First-principles data

compound  space group  method  modulus of rigidity [GPa]  Young's modulus E [GPa]
AuTlS2  Pmna, orthorhombic  r²SCAN  12  31
Ti4MoB2HTe  C2/m  r²SCAN  123  300